DFT results

| crystal | system | method | remark | common logarithm of the fraction of sites occupied by the intact molecule at equilibrium at 250 °C, disregarding reactions |
|---|---|---|---|---|
| methylated a-SiO$_{2}$ slab modeling SiOCH, bearing 2.8 Si-CH$_{3}$ groups and 1.4 OH groups per nm² | diethyl sulfide adsorbed, cell footprint 1.45 nm², gas pressure set to 10 Pa | transition-state theory on optB88-vdW//r2SCAN+rVV10 | not checked against measurements; one patch of a glass that a learned potential made; the slab may have a lower form | -4.1 |